DFT results

orthorhombic VOBr3 (Aem2)
functional: vdW-DF3-opt1
calculated band gap Eg: 1.90 eV

rhombohedral cesium hexafluorobromate(V) (R-3m)
functional: DD-r2SCANH
calculated band gap Eg: 7.77 eV

Ta4IrAu3Al4 (Amm2), at 10 GPa
functional: LDA
mean density of states in a window of roughly ±0.4 eV centred on EF: 0.535 states/eV per atom

tetragonal Rb2LiAuH6 (I4/mmm), +1% axial strain in the [100] direction
functional: TASK
remark: doubtful
hole effective mass (harmonic mean over directions): 1.123 m₀

UNiSn5 (P4/mmm)
functional: PBEsol
softest optical mode frequency at q = 0 (negative if unstable): 53.25 1/cm

trigonal SrGaSiH (P3m1), biaxial ε∥ = -2.4%, (10-10) plane
functional: WC
calculated lowest direct band-gap energy E_dir: 1.050 eV

tetragonal Pb4HgSeTe4 (I4mm)
functional: HSE06
calculated band gap Eg: 0.00 eV

orthorhombic Fe5Ru4Si3 (Imm2), cell parameters taken from Fe5Co4Si3
functional: r2SCAN
mean density of states in a window of roughly ±0.4 eV centred on EF: 0.513 states/eV per atom
spin polarisation of the electronic states near the Fermi level: 31.84 %
max. atomic spin moment ms: 2.913 μ_B

tetragonal MgPt4Zn3 (I4/mmm), biaxial ε∥ = -2.4%, (100) plane
functional: SOGGA
mean density of states in a window of roughly ±0.2 eV centred on EF: 0.212 states/eV per atom
strain energy: 14.37 meV atom⁻¹
average in-plane normal stress (+ tensile, − compressive): -7.045 GPa

orthorhombic Pb4Sn3S7 (Imm2)
functional: r2SCAN
remark: doubtful: the gap is so narrow that the bands may be crossed or inverted
calculated lowest direct band-gap energy E_dir: 0.045 eV

trigonal Ca3ZrTi2O9 (P-3m1)
functional: AM05
effective mass of electrons: 0.59 m₀

triclinic Au2HgSiSeTe3 (P1)
functional: vdW-DF-cx
remark: doubtful: the gap is so narrow that the bands may be inverted
hole effective mass (harmonic mean over directions): 0.385 m₀

monoclinic BaCaAl2O5 (Cm)
functional: HSE06
calculated lowest direct band-gap energy E_dir: 4.487 eV
median of the energy distribution of optical transitions: 11.24 eV

orthorhombic In5As3S3 (Pmm2)
functional: AM05
remark: doubtful: it includes the strain energy of another functional's geometry
ΔHf: -0.32 eV atom⁻¹

tetragonal SnGeSi4N8 (I-4)
functional: PBEsol
calculated band gap Eg: 2.52 eV

trigonal SnPt3S4Se4 (P3m1), at a pressure of 1 GPa
functional: rMS-RPBEl
mean density of states in a window of roughly ±0.4 eV centred on EF: 0.119 states/eV per atom

cubic Sc2Pd6B (Fm-3m)
functional: LDA
softest optical mode frequency at q = 0 (negative if unstable): 87.99 1/cm

orthorhombic HfTiMo2Si4 (Pmm2), at a pressure of 6 GPa
functional: WC
mean density of states in a window of roughly ±0.2 eV centred on EF: 0.443 states/eV per atom

tetragonal ZnSn3O4 (I4mm)
functional: rVV10
effective mass of electrons: 0.39 m₀

monoclinic Y2SnTe4 (Cm), at a pressure of 1.5 GPa
functional: GLLB-SC
hole effective mass (harmonic mean over directions): 0.649 m₀

orthorhombic Sr2Cu3O5 (Cmmm)
functional: r2SCAN+SOC
mean density of states in a window of roughly ±0.2 eV centred on EF: 0.311 states/eV per atom

RbCd2Zn2As3 (P-4m2)
functional: MS2
calculated lowest direct band-gap energy E_dir: 0.336 eV

rhombohedral Mg4Ge3Se5Te2 (R3m)
functional: SevenNet-l3i5 (machine-learned potential)
atomic volume: 23.4 Å^3/atom

In2Ga3P4As (Cm), at 2 GPa
functional: HSE06
calculated lowest direct band-gap energy E_dir: 1.869 eV

M-Nb2O5 (I4/mmm), -1% uniaxial strain along [110]
functional: r2SCAN
calculated lowest direct band-gap energy E_dir: 2.345 eV
expt.: unstrained Nb2O5 (orthorhombic, Pbam): band gap 3.5 eV

W3Se3S2Te (Cm)
functional: r2SCAN+rVV10
calculated band gap Eg: 0.87 eV

Np2Ni2In (P4/mbm), +3.6% uniaxial strain along [110], other dimensions held
functional: PBEsol
remark: not the ground state
⟨dNN⟩: 2.741 Å
shortest In–X distance (X in the first shell): 2.763 Å
longest In bond length in the first coordination shell: 2.825 Å

tetragonal rubidium tetrafluoroaurate(III) (P4/mmm), at a pressure of 2.5 GPa
functional: r2SCAN
mean density of states in a window of roughly ±0.2 eV centred on EF: 0.151 states/eV per atom

orthorhombic Ti2Cr2CN3 (Cmm2)
functional: HSE06
magnetic moment per atom: 0.00 Bohr magnetons per atom

monoclinic Ag2CuSn2 (C2/m)
functional: PBEsol
atomic volume: 18.9 Å^3/atom

trigonal TaNb6WC4 (P3m1)
functional: MS0
mean density of states in a window of roughly ±0.4 eV centred on EF: 0.388 states/eV per atom

monoclinic Ga2As2Se3Te3 (P2/m), cell parameters taken from Ga2Sb2Se3Te3
functional: rVV10
B0: 20 GPa